Relaxed structures from a DFT study of interstitial H at the Si core of the 90° Shockley partial in SiC (F-43m)

They can include metastable forms and reference structures, such as a clean host or a free molecule. Learned potentials proposed many of the starting structures, and made any amorphous part.

The defect in the dipole's cell (C288HSi288, net moment 1 μB), relaxed in r2SCAN:
577
Lattice="15.0888 -15.1411 0.0158 16.9147 15.1411 -0.0209 0 0 12.3218" pbc="T T T"
C 15.705 -12.927 0.012
Si 17.454 -12.284 0.014
C 12.054 -10.415 0.012
C 17.392 -10.397 0.009
Si 13.836 -9.778 0.011
C 8.443 -7.88 0.018
C 13.824 -7.883 0.007
Si 15.608 -7.254 0.006
C 15.646 -5.363 0.004
C 20.928 -5.381 0.005
Si 22.701 -4.788 0.021
Si 6.607 -4.684 0.014
Si 17.434 -4.734 0.002
C 22.755 -2.902 0.023
C 27.846 -2.92 0.008
C 6.541 -2.787 0.01
Si 2.874 -2.195 0.014
Si 14.037 -2.194 0
C 2.613 -0.308 0.036
C 14.307 -0.311 -0.001
Si 0.808 0.321 0.007
Si 6.031 0.379 0.025
C 16.281 2.211 -0.005
C 27.267 2.157 0.006
Si 18.082 2.843 -0.007
Si 29.043 2.83 -0.005
C 12.852 4.738 0.002
C 18.154 4.734 0
C 23.55 4.683 0.029
Si 25.352 5.333 0.006
Si 14.621 5.364 0
Si 19.951 5.356 0.005
C 9.339 7.236 -0.004
C 14.631 7.245 0.005
C 19.968 7.255 0.003
Si 11.103 7.846 0.018
Si 16.397 7.882 -0.001
Si 21.758 7.892 0.008
C 11.082 9.709 0.046
C 16.362 9.771 -0.004
C 21.735 9.796 -0.002
Si 12.827 10.351 0.005
Si 18.127 10.407 -0.006
C 18.03 12.297 -0.013
Si 14.471 12.905 -0.016
H 9.941 -0.753 0.066
Si 10.976 0.385 0.078
Si 23.545 2.757 0.065
Si 24.525 -2.326 0.17
C 25.058 -0.502 0.606
C 26.592 -0.496 1.317
Si 8.71 0.542 1.262
C 13.051 -12.936 1.548
C 20.026 -10.363 1.534
Si 16.504 -9.771 1.549
C 11.131 -7.886 1.549
C 16.491 -7.885 1.546
C 21.774 -7.88 1.538
Si 12.93 -7.253 1.548
Si 23.546 -7.297 1.549
Si 18.261 -7.25 1.544
C 12.967 -5.351 1.547
C 18.294 -5.369 1.542
Si 20.068 -4.753 1.544
Si 9.365 -4.67 1.518
Si 14.773 -4.729 1.545
C 20.153 -2.869 1.538
C 9.409 -2.754 1.473
C 14.883 -2.837 1.545
Si 11.333 -2.153 1.525
Si 16.7 -2.204 1.537
C 22.176 -0.382 1.488
C 16.944 -0.318 1.524
Si 18.767 0.311 1.497
Si 30.172 0.311 1.513
C 3.254 2.23 1.538
C 13.643 2.217 1.537
C 18.963 2.199 1.527
C 8.415 2.344 1.487
Si 15.424 2.849 1.536
Si 20.796 2.805 1.533
Si 4.973 2.91 1.523
Si 10.189 2.918 1.523
C 15.493 4.734 1.54
C 20.847 4.71 1.543
C 26.244 4.667 1.54
C 10.215 4.774 1.532
Si 6.692 5.406 1.511
Si 11.983 5.368 1.542
Si 17.273 5.367 1.539
C 17.29 7.258 1.54
Si 13.745 7.866 1.546
Si 19.071 7.891 1.541
C 13.713 9.744 1.548
C 19.041 9.787 1.537
Si 15.462 10.392 1.537
Si 20.822 10.432 1.537
C 15.37 12.278 1.525
Si 17.109 12.928 1.525
C 16.886 14.82 1.521
Si 14.812 -12.296 1.553
C 14.737 -10.406 1.55
Si 11.131 -9.803 1.553
Si 7.544 -7.231 1.56
C 23.543 -5.448 1.558
C 7.548 -5.3 1.55
Si 25.293 -4.842 1.624
C 3.826 -2.811 1.558
Si 21.927 -2.273 1.553
Si 26.967 -2.332 1.555
Si 5.613 -2.14 1.569
C 5.327 -0.252 1.621
C 11.768 -0.298 1.596
Si 3.473 0.345 1.57
Si 13.511 0.329 1.56
Si 26.269 2.727 1.553
Si 22.654 5.329 1.568
C 11.987 7.233 1.554
C 22.667 7.252 1.551
C 25.265 -2.998 1.714
C 24.385 2.107 1.657
Si 23.923 0.231 1.869
C 9.09 -0.284 2.911
Si 8.595 -2.119 3.032
C 29.278 -0.338 3.013
Si 21.345 0.268 3.018
Si 27.402 0.263 2.964
Si 7.56 2.965 3.035
C 7.573 4.812 3.05
C 15.711 -12.927 3.092
Si 17.46 -12.285 3.097
C 12.05 -10.423 3.09
C 17.393 -10.402 3.089
Si 13.833 -9.782 3.089
Si 19.146 -9.758 3.085
C 8.442 -7.884 3.098
C 13.824 -7.887 3.087
C 19.131 -7.887 3.084
Si 15.608 -7.256 3.085
Si 20.894 -7.273 3.081
Si 10.238 -7.233 3.087
C 15.648 -5.367 3.083
C 20.905 -5.416 3.084
C 10.26 -5.308 3.077
Si 22.671 -4.847 3.091
Si 12.082 -4.705 3.088
Si 17.433 -4.735 3.082
Si 6.651 -4.639 3.096
C 22.679 -3.021 3.088
C 27.849 -2.906 3.102
C 12.167 -2.808 3.094
C 17.539 -2.848 3.078
C 6.643 -2.67 3.096
Si 2.866 -2.198 3.091
Si 14.027 -2.194 3.088
Si 19.329 -2.224 3.075
C 2.619 -0.307 3.093
C 14.304 -0.312 3.109
C 19.552 -0.336 3.054
Si 0.819 0.322 3.074
Si 16.11 0.321 3.083
Si 10.867 0.352 3.079
C 11.01 2.236 3.06
C 16.284 2.21 3.074
C 21.66 2.156 3.096
C 27.243 2.163 3.066
C 5.812 2.356 3.077
Si 18.087 2.84 3.071
Si 29.031 2.819 3.062
Si 12.787 2.852 3.074
C 12.844 4.731 3.081
C 18.158 4.734 3.077
C 23.546 4.682 3.129
Si 25.352 5.328 3.088
Si 9.341 5.393 3.071
Si 14.617 5.36 3.08
Si 19.956 5.357 3.082
C 9.339 7.247 3.079
C 14.628 7.241 3.084
C 19.976 7.264 3.08
Si 11.107 7.842 3.1
Si 16.395 7.88 3.08
Si 21.771 7.905 3.086
C 11.092 9.695 3.128
C 16.36 9.768 3.077
C 21.761 9.829 3.078
Si 12.827 10.354 3.094
Si 18.124 10.405 3.075
C 18.025 12.295 3.066
Si 14.465 12.914 3.057
Si 6.006 0.506 3.223
Si 23.534 2.757 3.185
Si 24.36 -2.35 3.266
C 23.848 -0.515 3.731
Si 8.1 0.511 4.268
C 22.309 -0.503 4.403
C 26.735 -0.382 4.549
C 13.036 -12.94 4.624
Si 14.806 -12.301 4.63
C 14.733 -10.41 4.63
C 20.026 -10.361 4.635
Si 11.149 -9.782 4.632
Si 16.501 -9.774 4.629
C 11.141 -7.875 4.626
C 16.488 -7.888 4.626
C 21.776 -7.877 4.623
Si 18.258 -7.254 4.623
Si 23.547 -7.286 4.636
Si 7.544 -7.232 4.639
Si 12.936 -7.25 4.626
C 12.974 -5.354 4.622
C 18.289 -5.376 4.623
C 23.546 -5.431 4.643
C 7.55 -5.3 4.635
Si 20.062 -4.767 4.622
Si 9.367 -4.665 4.627
Si 14.778 -4.731 4.623
C 20.139 -2.893 4.619
C 3.806 -2.832 4.627
C 14.89 -2.843 4.62
C 9.403 -2.735 4.627
Si 21.91 -2.33 4.61
Si 26.961 -2.275 4.632
Si 11.299 -2.155 4.648
Si 16.703 -2.206 4.618
Si 5.574 -2.146 4.633
C 16.946 -0.32 4.617
Si 13.438 0.337 4.642
Si 18.748 0.314 4.6
Si 30.151 0.308 4.573
C 3.248 2.229 4.627
C 13.635 2.219 4.617
C 18.95 2.204 4.615
C 8.432 2.322 4.555
Si 15.423 2.845 4.614
Si 20.777 2.819 4.62
Si 26.339 2.807 4.638
Si 4.97 2.912 4.628
Si 10.191 2.901 4.598
C 15.492 4.733 4.619
C 20.84 4.72 4.627
C 26.279 4.711 4.623
C 10.213 4.765 4.608
Si 22.648 5.341 4.649
Si 6.694 5.406 4.6
Si 11.983 5.367 4.624
Si 17.274 5.364 4.618
C 11.986 7.232 4.637
C 17.289 7.254 4.62
C 22.664 7.259 4.631
Si 13.747 7.864 4.626
Si 19.069 7.886 4.62
C 13.716 9.739 4.627
C 19.036 9.779 4.615
Si 15.462 10.394 4.616
Si 20.815 10.421 4.616
C 15.369 12.284 4.603
Si 17.11 12.93 4.604
C 16.887 14.823 4.587
Si 25.302 -4.83 4.683
C 25.28 -2.977 4.739
C 5.161 -0.282 4.689
C 11.574 -0.269 4.685
Si 3.415 0.335 4.652
C 24.558 2.141 4.741
Si 24.99 0.258 4.954
C 7.824 -0.282 5.975
Si 21.519 0.259 6.047
Si 8.322 -2.138 6.101
C 19.642 -0.338 6.099
C 29.361 -0.341 6.128
Si 16.1 0.322 6.146
Si 27.567 0.262 6.083
C 21.692 2.158 6.137
C 5.87 2.257 6.15
Si 7.584 2.935 6.109
C 7.576 4.79 6.131
Si 9.342 5.386 6.147
C 18.03 12.297 6.148
Si 14.471 12.906 6.144
C 15.705 -12.927 6.173
Si 17.453 -12.285 6.176
C 12.054 -10.416 6.173
C 17.392 -10.397 6.171
Si 13.836 -9.779 6.172
Si 19.144 -9.741 6.166
C 8.443 -7.88 6.179
C 13.824 -7.885 6.168
C 19.136 -7.868 6.165
Si 15.609 -7.255 6.167
Si 20.905 -7.252 6.163
Si 10.242 -7.24 6.167
C 15.648 -5.365 6.164
C 20.928 -5.38 6.166
C 10.274 -5.327 6.154
Si 22.702 -4.788 6.182
Si 6.601 -4.694 6.175
Si 12.094 -4.716 6.161
Si 17.435 -4.734 6.162
C 22.756 -2.902 6.184
C 27.846 -2.919 6.169
C 6.525 -2.802 6.171
C 12.2 -2.825 6.157
C 17.544 -2.846 6.158
Si 2.874 -2.196 6.176
Si 14.039 -2.2 6.159
Si 19.342 -2.221 6.15
C 2.613 -0.309 6.198
C 14.301 -0.316 6.155
Si 0.808 0.321 6.168
Si 6.047 0.362 6.186
C 16.28 2.21 6.155
C 27.267 2.157 6.167
C 11.069 2.344 6.151
Si 18.082 2.842 6.153
Si 23.545 2.757 6.226
Si 29.042 2.829 6.157
Si 12.823 2.896 6.157
C 18.154 4.733 6.16
C 23.55 4.683 6.19
C 12.866 4.761 6.164
Si 25.352 5.332 6.167
Si 14.629 5.375 6.162
Si 19.951 5.355 6.165
C 9.339 7.24 6.157
C 14.636 7.253 6.166
C 19.967 7.253 6.164
Si 11.104 7.849 6.179
Si 16.4 7.886 6.16
Si 21.756 7.888 6.169
C 11.082 9.712 6.207
C 16.363 9.773 6.157
C 21.731 9.79 6.159
Si 12.828 10.353 6.166
Si 18.127 10.408 6.155
Si 24.525 -2.326 6.331
Si 10.916 0.498 6.293
C 25.058 -0.502 6.767
Si 8.818 0.506 7.341
C 26.592 -0.496 7.478
C 9.414 -2.728 7.614
C 22.176 -0.382 7.649
C 8.446 2.319 7.632
C 13.05 -12.936 7.71
Si 14.811 -12.296 7.714
C 14.737 -10.407 7.712
C 20.028 -10.366 7.694
Si 11.131 -9.803 7.715
Si 16.504 -9.771 7.71
C 11.131 -7.886 7.71
C 16.491 -7.884 7.707
C 21.775 -7.881 7.699
Si 12.931 -7.255 7.709
Si 23.546 -7.296 7.711
Si 7.546 -7.228 7.722
Si 18.261 -7.249 7.705
C 12.97 -5.355 7.706
C 18.294 -5.368 7.704
C 23.543 -5.448 7.719
C 7.552 -5.294 7.711
Si 20.068 -4.753 7.706
Si 9.37 -4.658 7.673
Si 14.776 -4.731 7.704
C 20.153 -2.869 7.699
C 3.825 -2.813 7.719
C 14.888 -2.84 7.702
Si 21.927 -2.273 7.714
Si 26.967 -2.332 7.716
Si 11.347 -2.153 7.683
Si 16.704 -2.204 7.695
Si 5.61 -2.144 7.734
C 11.767 -0.301 7.735
C 16.952 -0.319 7.677
Si 3.478 0.344 7.729
Si 13.513 0.325 7.711
Si 18.771 0.311 7.654
Si 30.172 0.311 7.674
C 3.256 2.229 7.697
C 13.649 2.218 7.697
C 18.964 2.2 7.687
Si 26.269 2.728 7.714
Si 15.428 2.849 7.698
Si 20.797 2.805 7.693
Si 4.977 2.905 7.681
Si 10.199 2.946 7.684
C 15.496 4.735 7.701
C 20.848 4.71 7.704
C 26.244 4.667 7.701
C 10.218 4.794 7.698
Si 22.655 5.33 7.729
Si 6.693 5.404 7.67
Si 11.989 5.378 7.704
Si 17.275 5.367 7.701
C 11.989 7.241 7.716
C 17.291 7.259 7.702
C 22.668 7.254 7.712
Si 13.748 7.871 7.707
Si 19.071 7.891 7.702
C 13.714 9.747 7.709
C 19.041 9.787 7.698
Si 15.463 10.393 7.698
Si 20.821 10.431 7.699
C 15.371 12.279 7.686
Si 17.109 12.929 7.687
C 16.886 14.82 7.682
Si 25.293 -4.841 7.786
C 5.334 -0.257 7.781
C 24.385 2.107 7.818
C 25.265 -2.998 7.876
Si 23.923 0.232 8.03
C 9.107 -0.272 9.076
Si 27.402 0.264 9.125
C 17.393 -10.402 9.25
Si 19.146 -9.758 9.243
C 13.824 -7.887 9.248
C 19.131 -7.887 9.244
Si 15.608 -7.256 9.247
Si 20.894 -7.273 9.241
Si 10.238 -7.229 9.247
C 15.647 -5.366 9.245
C 20.904 -5.416 9.245
C 10.261 -5.301 9.234
Si 12.086 -4.705 9.245
Si 17.433 -4.734 9.243
C 22.679 -3.021 9.25
C 12.177 -2.811 9.247
C 17.539 -2.847 9.239
Si 14.036 -2.193 9.243
Si 19.329 -2.223 9.237
Si 8.607 -2.101 9.189
C 14.333 -0.312 9.25
C 19.552 -0.334 9.215
C 29.278 -0.338 9.174
Si 0.82 0.322 9.234
Si 10.893 0.347 9.24
Si 16.125 0.321 9.235
Si 21.345 0.269 9.179
C 11.015 2.237 9.215
C 16.29 2.211 9.235
C 27.243 2.163 9.227
C 5.817 2.352 9.233
Si 18.09 2.841 9.232
Si 29.031 2.819 9.223
Si 12.791 2.852 9.233
Si 7.571 2.951 9.176
C 12.846 4.732 9.242
C 18.16 4.735 9.238
C 7.575 4.804 9.204
Si 25.353 5.33 9.249
Si 9.341 5.395 9.234
Si 14.618 5.361 9.241
Si 19.958 5.359 9.243
C 9.338 7.248 9.244
C 14.629 7.242 9.245
C 19.978 7.265 9.242
Si 16.396 7.881 9.241
Si 21.772 7.907 9.247
C 16.36 9.769 9.238
C 21.764 9.831 9.239
Si 18.124 10.406 9.236
C 18.026 12.295 9.228
Si 14.465 12.915 9.218
C 15.712 -12.927 9.252
Si 17.46 -12.286 9.256
C 12.05 -10.422 9.252
Si 13.833 -9.782 9.25
C 8.443 -7.882 9.259
Si 22.671 -4.847 9.252
Si 6.655 -4.634 9.258
C 27.849 -2.906 9.264
C 6.648 -2.666 9.256
Si 2.868 -2.198 9.253
C 2.622 -0.307 9.252
C 21.661 2.157 9.257
Si 23.534 2.758 9.347
C 23.547 4.683 9.29
Si 11.107 7.842 9.262
C 11.091 9.695 9.29
Si 12.827 10.355 9.255
Si 24.359 -2.35 9.428
Si 6.013 0.502 9.382
C 23.848 -0.515 9.892
Si 8.105 0.521 10.425
C 22.308 -0.503 10.565
C 26.735 -0.382 10.71
Si 30.152 0.308 10.733
C 8.424 2.331 10.712
C 16.887 14.823 10.748
C 13.036 -12.939 10.785
Si 14.806 -12.301 10.791
C 14.733 -10.41 10.791
C 20.025 -10.36 10.792
Si 11.149 -9.78 10.792
Si 16.502 -9.774 10.79
C 11.141 -7.872 10.786
C 16.488 -7.887 10.788
C 21.776 -7.879 10.782
Si 18.258 -7.254 10.784
Si 23.547 -7.286 10.798
Si 7.545 -7.228 10.8
Si 12.936 -7.247 10.787
C 12.973 -5.351 10.783
C 18.288 -5.375 10.784
C 23.545 -5.432 10.805
C 7.552 -5.297 10.796
Si 20.062 -4.766 10.783
Si 25.302 -4.83 10.844
Si 9.368 -4.659 10.786
Si 14.777 -4.729 10.784
C 20.138 -2.893 10.78
C 3.81 -2.829 10.788
C 14.889 -2.84 10.782
C 9.412 -2.732 10.777
Si 21.909 -2.33 10.771
Si 26.961 -2.275 10.793
Si 16.703 -2.203 10.78
Si 5.581 -2.142 10.796
Si 11.316 -2.147 10.799
C 5.162 -0.279 10.848
C 11.681 -0.269 10.792
C 16.949 -0.318 10.779
Si 3.415 0.336 10.811
Si 13.486 0.338 10.777
Si 18.749 0.315 10.762
C 3.248 2.229 10.785
C 13.642 2.219 10.774
C 18.952 2.205 10.776
Si 15.426 2.847 10.775
Si 20.778 2.82 10.781
Si 26.339 2.807 10.799
Si 4.97 2.914 10.782
Si 10.183 2.887 10.752
C 15.493 4.733 10.78
C 20.841 4.721 10.788
C 26.279 4.712 10.784
C 10.213 4.755 10.77
Si 22.648 5.343 10.811
Si 6.694 5.403 10.755
Si 11.979 5.361 10.784
Si 17.275 5.365 10.779
C 11.986 7.228 10.798
C 17.289 7.255 10.781
C 22.665 7.261 10.793
Si 13.746 7.862 10.787
Si 19.07 7.887 10.782
C 13.716 9.737 10.788
C 19.038 9.781 10.776
Si 15.462 10.393 10.777
Si 20.817 10.424 10.777
C 15.369 12.284 10.764
Si 17.11 12.93 10.765
C 25.28 -2.978 10.901
C 24.558 2.141 10.903
Si 24.99 0.258 11.115
C 7.815 -0.238 12.161
Si 21.517 0.259 12.209
Si 27.567 0.262 12.244
Si 19.144 -9.741 12.325
C 19.136 -7.868 12.325
Si 20.905 -7.253 12.323
Si 10.242 -7.238 12.327
C 10.272 -5.327 12.315
Si 12.09 -4.711 12.323
C 12.196 -2.818 12.32
C 17.542 -2.845 12.321
Si 19.34 -2.221 12.312
Si 8.357 -2.112 12.269
C 19.64 -0.338 12.262
C 29.36 -0.341 12.289
Si 16.103 0.322 12.311
C 21.692 2.158 12.298
C 5.857 2.268 12.31
C 11.028 2.27 12.304
Si 7.571 2.943 12.264
Si 12.805 2.864 12.314
C 7.573 4.795 12.291
Si 9.342 5.38 12.307
